{"formula": "Cu (copper)", "sg": "Fm-3m", "case": "substitutional-interstitial F-H pair (F on the Cu site), pair at 4.36 Å in a cell of 108 lattice sites, no bridging host atoms, 6 Cu in the first shell of H", "xc": "PBEsol on rescaled r2SCAN geometries", "remark": "not checked against measurements", "pair binding energy (positive when binding is favorable) [eV]": -0.020}
{"formula": "one Ti atom on free-standing graphene with a Stone-Wales defect", "xc": "RPBE on r2SCAN+rVV10 geometries", "remark": "the same calculation in r2SCAN+rVV10 missed its lab check", "depth of the deepest binding site below the free-atom energy (positive if bound) [eV]": 2.63, "transition-state energy for penetration relative to the free atom [eV]": 0.55, "relative energy of the deepest site (zero: adatom on pristine sheet) [eV]": -1.50, "relative energy of the pass-through transition state (zero: adatom on pristine sheet) [eV]": 1.68}
{"formula": "one Zn atom on free-standing monolayer 1H-MoS2 with three empty S columns about one ring", "xc": "r2SCAN+rVV10", "remark": "this method missed its lab check", "depth of the deepest binding site below the free-atom energy (positive if bound) [eV]": 2.21, "transition-state energy for penetration relative to the free atom [eV]": -0.53, "adsorption energy at the most stable site relative to bulk Zn, negative if more stable than the bulk [eV]": -0.52, "energy at the through-sheet saddle point with respect to bulk zinc [eV]": 1.15, "relative energy of the deepest site (zero: adatom on pristine sheet) [eV]": -2.02, "relative energy of the pass-through transition state (zero: adatom on pristine sheet) [eV]": -0.34}
{"formula": "Al (aluminum)", "sg": "Fm-3m", "case": "B-N interstitial pair, 108-site supercell, pair separation 3.27 Å, 1 common host neighbor, B coordinated by 6 Al and N by 4 Al", "xc": "RPBE on rescaled r2SCAN geometries", "remark": "not checked against measurements; takes r2SCAN's k-mesh correction, which is too large for this functional", "pair binding energy (positive when binding is favorable) [eV]": 0.211}
{"formula": "one Ru atom on defect-free freestanding single-layer 1H-MoSe2", "xc": "r2SCAN+rVV10", "remark": "this method missed its lab check; a lower state that displaces an atom of the sheet isn't counted", "depth of the deepest binding site below the free-atom energy (positive if bound) [eV]": 2.47, "adsorption energy at the most stable site relative to bulk Ru, negative if more stable than the bulk [eV]": 4.20}
{"formula": "one Li atom on free-standing graphene with a single C vacancy, at 4% biaxial tension", "xc": "rev-vdW-DF2 on r2SCAN+rVV10 geometries", "remark": "the same calculation in r2SCAN+rVV10 missed its lab check", "depth of the deepest binding site below the free-atom energy (positive if bound) [eV]": 3.24, "transition-state energy for penetration relative to the free atom [eV]": -1.50, "relative energy of the deepest site (zero: adatom on pristine sheet) [eV]": -1.56, "relative energy of the pass-through transition state (zero: adatom on pristine sheet) [eV]": 0.17}
{"formula": "single gallium atom on free-standing graphene with a V2(555-777) defect", "xc": "r2SCAN+rVV10", "remark": "this method missed its lab check", "depth of the deepest binding site below the free-atom energy (positive if bound) [eV]": 2.44, "transition-state energy for penetration relative to the free atom [eV]": 2.78, "adsorption energy at the most stable site relative to bulk Ga, negative if more stable than the bulk [eV]": 0.59, "energy at the through-sheet saddle point with respect to bulk gallium [eV]": 5.81, "relative energy of the deepest site (zero: adatom on pristine sheet) [eV]": -1.45, "relative energy of the pass-through transition state (zero: adatom on pristine sheet) [eV]": 3.76}
{"formula": "isolated Cr atom on suspended single-layer h-BN containing a V_B, strained 2% biaxially in tension", "xc": "rev-vdW-DF2 on r2SCAN+rVV10 geometries", "remark": "the same calculation in r2SCAN+rVV10 missed its lab check", "depth of the deepest binding site below the free-atom energy (positive if bound) [eV]": 9.46, "transition-state energy for penetration relative to the free atom [eV]": -8.36}
{"formula": "isolated Ni atom on suspended single-layer h-BN containing a V_B, strained 4% biaxially in tension", "xc": "rev-vdW-DF2 on r2SCAN+rVV10 geometries", "remark": "the same calculation in r2SCAN+rVV10 missed its lab check", "depth of the deepest binding site below the free-atom energy (positive if bound) [eV]": 8.25, "transition-state energy for penetration relative to the free atom [eV]": -7.80, "relative energy of the deepest site (zero: adatom on pristine sheet) [eV]": -6.86, "relative energy of the pass-through transition state (zero: adatom on pristine sheet) [eV]": -6.41}
{"formula": "one Ti atom on substrate-free monolayer 1H-WSe2 with an isolated O_Se point defect in the top Se sublayer", "xc": "HSE06+rVV10 on r2SCAN+rVV10 geometries", "remark": "the same calculation in r2SCAN+rVV10 missed its lab check; a lower state that displaces an atom of the sheet isn't counted", "depth of the deepest binding site below the free-atom energy (positive if bound) [eV]": 2.71, "relative energy of the deepest site (zero: adatom on pristine sheet) [eV]": -1.35}
{"formula": "one Zn atom on free-standing monolayer h-BN with a four-atom hole (one N and its three neighbours) whose 6 rim atoms each carry one H", "xc": "RPBE on r2SCAN+rVV10 geometries", "remark": "the same calculation in r2SCAN+rVV10 missed its lab check", "depth of the deepest binding site below the free-atom energy (positive if bound) [eV]": -0.10, "transition-state energy for penetration relative to the free atom [eV]": 1.98, "relative energy of the deepest site (zero: adatom on pristine sheet) [eV]": 0.00, "relative energy of the pass-through transition state (zero: adatom on pristine sheet) [eV]": 1.88}
{"formula": "Au adatom on freestanding pristine h-BN monolayer, biaxially stretched by 6%", "xc": "HSE06+rVV10 on r2SCAN+rVV10 geometries", "remark": "the same calculation in r2SCAN+rVV10 missed its lab check", "depth of the deepest binding site below the free-atom energy (positive if bound) [eV]": 0.43, "transition-state energy for penetration relative to the free atom [eV]": 5.23}
{"formula": "one Pb atom on free-standing pristine monolayer GaSe", "xc": "RPBE on r2SCAN+rVV10 geometries", "remark": "the same calculation in r2SCAN+rVV10 missed its lab check", "depth of the deepest binding site below the free-atom energy (positive if bound) [eV]": 0.37}
{"formula": "one Zn atom on free-standing graphene with a divacancy", "xc": "rev-vdW-DF2 on r2SCAN+rVV10 geometries", "remark": "the same calculation in r2SCAN+rVV10 missed its lab check", "depth of the deepest binding site below the free-atom energy (positive if bound) [eV]": 2.22, "transition-state energy for penetration relative to the free atom [eV]": 0.54, "relative energy of the deepest site (zero: adatom on pristine sheet) [eV]": -2.10, "relative energy of the pass-through transition state (zero: adatom on pristine sheet) [eV]": 0.67}
{"formula": "one scandium atom on a free-standing, defect-free hexagonal BN monolayer", "xc": "r2SCAN+rVV10", "remark": "this method missed its lab check", "depth of the deepest binding site below the free-atom energy (positive if bound) [eV]": 0.65, "transition-state energy for penetration relative to the free atom [eV]": 4.57, "adsorption energy at the most stable site relative to bulk Sc, negative if more stable than the bulk [eV]": 3.55, "energy at the through-sheet saddle point with respect to bulk scandium [eV]": 8.77}
{"formula": "one W atom on free-standing monolayer 1H-MoTe2 with two Te vacancies, one in each face and as close as they can be", "xc": "RPBE on r2SCAN+rVV10 geometries", "remark": "the same calculation in r2SCAN+rVV10 missed its lab check", "depth of the deepest binding site below the free-atom energy (positive if bound) [eV]": 5.46, "relative energy of the deepest site (zero: adatom on pristine sheet) [eV]": -4.39}